{"compound": "ScMnAsO", "space_group": "P4/nmm", "method": "r²SCAN", "NN Sc–O separation [Å]": 2.12, "NN Mn–As separation [Å]": 2.49}
{"compound": "Sr2NiAuP2 (strontium nickel gold phosphide)", "space_group": "P-6m2", "method": "r²SCAN", "NN Au–P separation [Å]": 2.38, "NN Ni–P separation [Å]": 2.38, "NN Sr–Ni separation [Å]": 3.16}
{"compound": "La4BiTeSe2", "space_group": "P2/m", "method": "r²SCAN+rVV10", "NN La–Se separation [Å]": 3.06, "NN La–Bi separation [Å]": 3.25, "NN La–Te separation [Å]": 3.26}
{"compound": "Zn8Sb (zinc antimonide)", "space_group": "I4/mmm", "method": "r²SCAN", "smallest zinc–zinc separation d_min [Å]": 2.60, "NN Zn–Sb separation [Å]": 2.95}